Simulation summary

r2SCAN+rVV10//rev-vdW-DF2 gives the reaction MoF* + H* → Mo* + HF* on Si-terminated hexagonal MoSi2(10-11) (remark: the same calculation in rev-vdW-DF2 missed its lab check; the saddle is only one stage's, and another may be higher; DFT didn't follow the whole path) an activation energy Ea (reference: reactants adsorbed separately) of 2.51 eV. DLPNO-CCSD(T)/CBS//B3LYP-D4 plus ωB97M-V/SMD solvation predicts that the aqueous reaction H2O + Si(SiH3)(OSiH3)3 → SiH3(OH) + Si(OH)(SiH3)(OSiH3)2 (undissociated molecules at 1 mol/L in pure water, no explicit solvent) (remark: checked against only a few measurements) has a Gibbs free energy of reaction at 25 °C of 10.2 kJ/mol. r2SCAN+rVV10 predicts that the alpha-PbO2-type polymorph of TiO2 with 1 barium and 2 tantalum co-substituted for titanium in every 8 formula units (most stable of the configurations tested, unstressed, P1 space group) (remark: not checked against measurements; the α-PbO2-type cell is partly reconstructed; the α-PbO2-type cell's phonons weren't tested) has an average length of the bonds to titanium of 1.891 Å, an effective coordination number (ECoN) of Ti of 4.6, an average length of the bonds to tantalum of 1.986 Å, an effective coordination number (ECoN) of Ta of 5.7, an average length of the bonds to barium of 2.650 Å and an effective coordination number (ECoN) of Ba of 7.8. optB88-vdW//rev-vdW-DF2 gives Cl loss from adsorbed Mo(NH)Cl4 to give Mo(NH)Cl3* and Cl* on β-Mo2N(001) with Mo/N termination (remark: the same calculation in rev-vdW-DF2 missed its lab check) an Ea from the adsorbed reactant of 0.20 eV. r2SCAN+rVV10 predicts that a loss peak (mostly the scissor of NH2 bonded to Si) in the infrared difference spectrum (after less before, reacting groups only, field normal to the surface, 20 cm-1 line width) of the step N-H* + HfCp(NMe2)3 → N-Hf(C5H5)(NMe2)2* + HNMe2 on (0001) face of beta-Si3N4 carrying 6.0 NH2 sites and 6.0 NH sites per nm² (cell area 1.5 nm²) (remark: such values missed their lab check in r2SCAN+rVV10; the product may have lower forms) has a harmonic wavenumber of 1532 1/cm. r²SCAN gives AlN in the NaCl (B1) structure containing 37.5% scandium on the metal sites (0 GPa, Al30Sc18N48 quasirandom supercell, single configuration) an a-axis length of 4.239 Å. r²SCAN gives an O atom (bonded to 1 Ga and 3 Zn; 3.46 Å from the defect) at an O vacancy holding two H (charge +2; as one H on metal and a hydroxyl; the missing O was bonded to 2 In and 1 Zn; nearest metals In at 2.1 Å, Zn at 2.1 Å, In at 2.2 Å, Ga at 2.9 Å and Zn at 3.4 Å) in melt-quenched amorphous InGaZnO4 (quench rate 3 K/ps) (remark: not checked against measurements; a learned potential made the glass; without the cell's charged background, about 0.2 eV higher per unit of positive charge; with the core hole its sign may differ) an initial-state contribution to the O 1s binding energy shift from the average over O atoms in the defect-free film of 0.20 eV and an O 1s binding energy shift without final-state effects, relative to the same atom in the absence of the defect of -0.10 eV. transition-state theory on ωB97M-V//r2SCAN+rVV10 predicts that HfCl4 adsorbed on a full inhibitor layer of (dimethylamino)trimethylsilane (bound by SiMe3(NMe2) + H* → SiC3H9* + C2H7N; 3.0 per nm²), less one molecule per cell, on hydroxylated monoclinic ZrO2(-111), with 4.5 bridging OH per nm² (1.33 nm² cell, gas at 10 Pa) (remark: not checked against measurements; with estimated vibrations) has a lg θeq for molecular adsorption at 250 °C, with no reactions considered of 0.0. a collision-limit estimate on CCSD(T)//PBE0-D3(BJ) predicts that the gas-phase reaction Mg(vinyl)2 → Mg(vinyl) + vinyl (remark: not checked against measurements) has a log10(k∞,max/s⁻¹) at 200 °C of -15.1, a log10(k∞,max/s⁻¹) at 300 °C of -9.3 and a log10(k∞,max/s⁻¹) at 400 °C of -5.2. optB88-vdW//r2SCAN+rVV10 predicts that the reaction MoCl5 → MoCl4* + Cl* (with one of the surface's O pulled off it and onto the Mo in the product's settled form) on amorphous Ta2O5 with 4.7 OH/nm² (1.27 nm² supercell) (remark: not checked against measurements; one patch of a glass that a learned potential made; other bonds change too; the slab has a lower form) has an energy change from isolated reactants to adsorbed products, surface annealed of -2.55 eV. r2SCAN+rVV10//rev-vdW-DF2 gives cyclo[CH(SiH3)CHCHCHCH]* → cyclo[CH(SiH2)CHCHCHCH]* + H* on Si-terminated IrSi(011) (b < a < c) (remark: the same calculation in rev-vdW-DF2 missed its lab check; it probably has a faster way to split; DFT didn't follow the whole path) an Ea from the adsorbed reactant of 0.90 eV and a transition-state energy referenced to the vapour-phase reactant of -1.17 eV. ωB97M-V/SMD//B3LYP-D4 predicts that the solution-phase reaction HF + GeHF2(GeH3) → GeF3(GeH3) + H2 (solvent: water) (purely implicit solvation in pure water, undissociated molecules at 1 M) (remark: checked against only a few measurements; the continuum hydrates HF too weakly) has a Gibbs free energy of reaction at 25 °C of -48.3 kJ/mol and an electronic energy difference ΔEel (products minus reactants) of -44.2 kJ/mol.